First-principles data

r2SCAN run on ordered InP0.2Sb0.8 (space group Cmmm) finished: longest Sb bond length in the first coordination shell = 3.737 Å
r2SCAN run on In5GaSb6 (space group C222), +1% isotropic strain within the (010) plane finished: longest Sb bond length in the first coordination shell = 2.857 Å, strain perpendicular to the (010) plane = -1.010 %